Simulation summary

| formula | space group | system | method | remark | result | expt. |
|---|---|---|---|---|---|---|
| Li3Zn | R-3m | - | DFT-r2SCAN | - | minimum plasma energy over polarizations 4.09 eV; α<sub>sol</sub> (flat surface) 20 %; plasmonic figure of merit −ε′/ε″ at 300 nm 1.00; optical reflectivity at a wavelength of 300 nm 58 %; light transmittance τ<sub>v</sub> of a layer of thickness 10 nm under daylight illumination 56 % | - |
| hexagonal CaMgSi<sub>2</sub>Zn<sub>2</sub> | P-6m2 | - | DFT-r2SCAN | - | intrinsic resistivity at 300 K 59 μΩ-cm | - |
| trigonal silver iodide | P-3m1 | - | DFT-HSE06 | - | calculated bandgap 2.6 eV | AgI (phase not stated): band gap 2.8 eV (direct) |
| orthorhombic Bi<sub>2</sub>MoO<sub>6</sub> | Fmm2 | - | DFT-HSE06 | - | calculated E<sub>g</sub> (direct) 3.87 eV; theoretical density 7.81 g/cm^3; energy relative to competing phases 13 meV per atom | Bi2MoO6 (γ'', orthorhombic, metastable): density 7.85 g/cm³ (X-ray density) |
| orthorhombic LiPd<sub>2</sub>Sr<sub>2</sub> | Immm | - | DFT-r2SCAN | - | phonon-limited resistivity at room temperature along the most conductive direction (r2SCAN) 7.29 μΩ-cm; ρ<sub>max</sub>/ρ<sub>min</sub> over crystal directions in r2SCAN 2.14; phonon contribution to the electrical resistivity at 77 K (Ziman formula) 2.25 μΩ-cm; phonon-limited temperature coefficient of resistivity α (r2SCAN, 300 K) 0.351 % per K; Drude relaxation time at room temperature (r2SCAN) 22.7 fs; Drude plasma frequency calculated with r2SCAN 4.39 eV | - |
| orthorhombic antimony oxychloride | Pnma | - | r²SCAN+D4 | - | theoretical density 3.93 g/cm^3; energy relative to competing phases 34 meV per atom | SbOCl (P21/c): density 4.31 g/cm³ (directly measured density) |
| tetragonal Al<sub>3</sub>LaPd | I4mm | - | DFT-r2SCAN | - | theoretical density 5.30 g/cm^3; energy relative to competing phases -17 meV per atom; cohesive energy 4.51 eV/atom; N(E<sub>F</sub>) 0.47 per eV per atom | - |
| monoclinic F<sub>4</sub>LiRh | P2/c | - | DFT-r2SCAN | - | theoretical density 4.73 g/cm^3; energy relative to competing phases 34 meV per atom; cohesive energy 4.01 eV/atom | - |
| rhombohedral MgPbPd<sub>3</sub>Se<sub>2</sub> | R-3m | - | DFT-r2SCAN | - | theoretical density 8.29 g/cm^3; cohesive energy 3.67 eV/atom; N(E<sub>F</sub>) 0.282 per eV per atom | - |
| monoclinic GaKSe<sub>2</sub> | C2/c | temperature: 300 | Boltzmann equation in PET-OMAD, on a structure that the potential relaxed and DFT didn't | - | MLIP-BTE ⟨κ<sub>lat</sub>⟩ at room temperature 0.84 W m⁻¹ K⁻¹; κ<sub>L</sub> along the highest-κ<sub>L</sub> direction (BTE, MLIP, 300 K) 1.65 W m⁻¹ K⁻¹; MLIP-BTE phonon thermal conductivity at room temperature, minimised over all directions 0.44 W m⁻¹ K⁻¹; lattice thermal conductivity anisotropy ratio κ<sub>max</sub>/κ<sub>min</sub> at room temperature (BTE, machine-learned potential) 3.77; average isotopically pure lattice thermal conductivity at room temperature (BTE, machine-learning potential) 0.85 W m⁻¹ K⁻¹; average phonon linewidth as a percentage of frequency at room temperature from a BTE calculation with a machine learning potential (MLP) 7.0 % | - |
| CsInSnTe4 | I-4 | - | DFT-r2SCAN | without LO-TO splitting | highest-frequency Γ mode without LO–TO splitting 205 cm⁻¹ | - |
| tetragonal Be<sub>2</sub>F<sub>8</sub>Zr | I-4 | temperature: 300 | DFT-PBEsol | - | lattice thermal conductivity along the most conductive direction at room temperature from the Boltzmann transport equation with PBEsol 6.82 W m⁻¹ K⁻¹; smallest eigenvalue of the κ<sub>lat</sub> tensor at room temperature (PBEsol) 4.94 W m⁻¹ K⁻¹; κ<sub>L</sub>,max/κ<sub>L</sub>,min (PBEsol, 300 K) 1.4; directionally averaged isotopically pure lattice thermal conductivity κ<sub>lat</sub> at room temperature from the Boltzmann transport equation with the PBEsol functional 6.21 W m⁻¹ K⁻¹; average phonon linewidth-to-frequency ratio at room temperature from the Boltzmann transport equation with PBEsol 1.9 %; mean free path at which the normalised cumulative κ<sub>ph</sub> reaches 0.5 at room temperature in PBEsol BTE calculations 36.7 nm | - |
| Li3ZrP2 | P-3m1 | - | PBEsol with the coupling to phonons | - | Sommerfeld constant γ 6.79 mJ/(mol K²) | - |
| CoNiBeSi2 | P3m1 | - | DFT-r2SCAN | - | ΔH<sub>f</sub> -0.5 eV/atom | - |
| HfMo2 | Fd-3m | - | linear response in PBEsol | - | dimensionless e-ph coupling constant 0.28 | - |
| Na2BeH4 | P21/m | - | the Bethe-Salpeter equation (on r²SCAN's bands, from G0W0's gap) | - | calculated first bright exciton energy (based on the G0W0 gap) 6.54 eV | - |
| K4Ge2SiTe6 | P21 | - | DFT-r2SCAN | - | average volume per atom 36 Å³ per atom | - |
| monoclinic Cl<sub>2</sub>F<sub>2</sub>RbSb | P2<sub>1</sub>/m | - | DFT-r2SCAN | - | net magnetic moment μ 0.0 μB/atom | - |
| tetragonal thorium oxytelluride | P4/nmm | - | an independent-particle absorption spectrum (r²SCAN, shifted to HSE06's gap) | 0.68 eV above the gap | absorption onset (α = 1 μm⁻¹) 1.49 eV | - |
| monoclinic Br<sub>4</sub>MoO<sub>2</sub>Zn | C2 | - | r²SCAN+D4 | - | closest approach in energy of the top valence band to the next lower band around the VBM 0.01 eV; lowest hole effective mass in any crystal direction 1.56 m_e; highest hole effective mass in any crystal direction 3.04 m_e; VB1–VB2 splitting at the VBM 0.04 eV; average in-plane hole effective mass 1.57 m_e | - |
| hexagonal dihafnium selenide | P6<sub>3</sub>/mmc | - | r²SCAN+rVV10 | - | average volume per atom 21 Å³ per atom | - |
| cubic CuMg | Pm-3m | - | DFT-r2SCAN | - | ΔH<sub>f</sub> -0.1 eV/atom | - |
| tetragonal silicon disulfide | P4<sub>2</sub>/nmc | - | r²SCAN+rVV10 | - | net magnetic moment μ 0.0 μB/atom | - |
| trigonal AlBaHSi | P-3m1 | - | r²SCAN+D3 | - | theoretical density 3.81 g/cm^3; energy relative to competing phases 16 meV per atom | - |